Computed values

PBEsol run on (111)-oriented Pb3Yb surface (Pm-3m, no. 221), d_slab = 8.3 Å finished: electron work function = 3.73 eV
r2SCAN run on yttrium fluoroselenide (YSeF) (P6_3/mmc, no. 194), (10-10) surface, d_slab = 7.0 Å finished: CBM depth below vacuum = 3.98 eV
WC run on cobalt monosilicide (CoSi) (P2_1/c, no. 14), (100) surface, d_slab = 7.6 Å finished: density of states within about 0.2 eV of the Fermi energy = 0.468 states/eV per atom
r2SCAN run on AlHfPd6 (P4/mmm, no. 123), tantalum on the hafnium site, 1/4 substitution finished: length of lattice vector a = 3.938 Å, lattice constant c = 7.774 Å, mean dopant–neighbour distance over the 12 closest atoms = 2.764 Å, volume change per atom = -0.568 %
r2SCAN run on Ca2Ir2La3 (C2/m, no. 12) finished: shortest interatomic contact = 2.889 Å
r2SCAN+SOC run on Y8GaGe3Te4 (R-3m), neutral Ge-on-Te antisite (site 2 of 2), 32-atom cell, from the pure elements (remark: doubtful: it includes the strain energy of another functional's geometry) finished: defect formation enthalpy ΔH_f = 2.64 eV
r2SCAN+SOC run on Al2Ni (I4/mmm, no. 139), silicon on the aluminum site (10-fold site), 1/20 substitution finished: energy of substitution = -0.02 eV
PBEsol run on (11-20)-oriented CaGaPt surface (P-6m2, no. 187), d_slab = 4.3 Å (remark: doubtful) finished: density of states within about 0.2 eV of the Fermi energy = 0.505 states/eV per atom
HISS run on Ge6Se8Sn (R-3, no. 148) finished: calculated bandgap energy = 1.01 eV
PBEsol run on cobalt digermanide (CoGe2), thin (100)-oriented layer, approx. thickness 7 Å, Ni instead of the outermost Co finished: density of states within about 0.2 eV of the Fermi energy = 0.584 states/eV per atom
r2SCAN run on (001)-oriented C3Cr2Ti2 surface (C2/m, no. 12), d_slab = 9.6 Å (remark: doubtful: the cells may be in different spin or electronic states, so their differences needn't come from the stated change) finished: electron work function = 3.88 eV
r2SCAN run on Ru3Rh5 (Pmm2) finished: atomic volume = 13.7 Å³/atom
vdW-DF-cx run on CaI3Tl (P2_1/m, no. 11), nanosheet, 4 ML finished: CBM effective mass = 1.31 m_0
SOGGA run on Al12Cu3Nb8Ni (R-3m, no. 166) finished: density of states within about 0.4 eV of the Fermi energy = 0.454 states/eV per atom
SCAN+rVV10 run on Ga5AlP2Sb4 (P3m1), Cd substituting for Al, 1 in 4 (remark: doubtful: it includes the strain energy of another functional's geometry) finished: energy of substitution = 0.71 eV
DD-RSH-CAM run on tetragonal zircon bismuth vanadate (I4_1/amd, no. 141), cobalt on the vanadium site, 1/6 substitution (remark: doubtful) finished: calculated largest energy gap near the Fermi level = 2.499 eV, calculated energy gap between occupied and unoccupied states = 0.000 eV
HSE06 run on BaPd4Sr3Te4 (C2, no. 5) finished: enthalpy of formation = -1.39 eV atom⁻¹
MACE-MPA-0 (machine-learned potential) run on Al6Ba2CuPd (R-3m, no. 166), neutral aluminum vacancy defect, 40-atom supercell, elemental reference states finished: defect formation enthalpy ΔH_f = 0.75 eV
HSE06 run on Au4Ti (C2/m, no. 12), lithium on the titanium site, 1/6 substitution finished: energy of substitution = -0.43 eV
HSE06 run on HfO8Zr3 (P422, no. 89) (remark: doubtful: the cell and its end members may not have kept one structure) finished: excess enthalpy over a mechanical mixture of P4/nbm ZrO2 and P4/nbm HfO2 = 0.302 meV atom⁻¹
MACE-MPA-0 (machine-learned potential) run on CdHgZn2S3Se (Cm) finished: atomic volume = 24.2 Å³/atom
HISS run on (001)-oriented CrRh2Te4 surface (C2/m, no. 12), d_slab = 5.9 Å finished: density of states within about 0.2 eV of the Fermi energy = 0.275 states/eV per atom, degree of spin polarisation around E_F = 89.95 %, highest spin moment of any atom = 3.452 Bohr magnetons
PBEsol run on PtTa5W4 (P4/mmm, no. 123) finished: enthalpy of formation = -0.18 eV atom⁻¹
optB88-vdW run on CN2Nb6, thin (10-10)-oriented layer, thickness t ≈ 9 Å (ordered-cell indices), Ta substitution at the outermost Nb sites finished: electron work function = 4.09 eV
HISS run on Al4NiRh3 (P4/mmm, no. 123) finished: density of states within about 0.4 eV of the Fermi energy = 0.233 states/eV per atom
r2SCAN run on HgS4Zn3 (Pm, no. 6), selenium on the sulfur site (site 3 of 4), 1/16 substitution finished: energy of substitution = 0.23 eV
LDA run on CsRbOsO4 (I-4) finished: bulk elastic modulus = 20 GPa
MS-B86bl run on (110)-oriented Ga2In3Mg4 surface (C2/m, no. 12), d_slab = 8.0 Å (remark: doubtful: the cells may differ in a second way, such as a distortion that only some of them made, so their differences needn't come from the stated change) finished: electron work function = 3.89 eV
r2SCAN run on AgAlTe2 (Pmn21) finished: length of lattice vector a = 4.426 Å, b-axis lattice constant = 8.910 Å, lattice constant c = 6.287 Å, D_calc = 5.224 g cm⁻³, nearest-neighbor distance averaged over all atoms = 2.614 Å, average distance between Al and its 4 nearest neighbours = 2.668 Å
rVV10 run on tetragonal H4IN, nanosheet, 1-layer-thick film finished: calculated smallest valence-to-conduction band gap at the same k-point = 4.283 eV
PBEsol run on MnO4Ti (P2_1/c, no. 14), phosphorus on the oxygen site (next to 1 Mn and 2 Ti), 1/24 substitution (remark: doubtful: the cell isn't fully relaxed) finished: total magnetization of the cell = 0.999 Bohr magnetons, highest spin moment of any atom = 3.123 Bohr magnetons
PBEsol run on HfPdSi (P2_1/m, no. 11), neutral silicon vacancy defect (next to 6 Hf and 3 Pd), 36-atom supercell, elemental reference states finished: defect formation enthalpy ΔH_f = 3.71 eV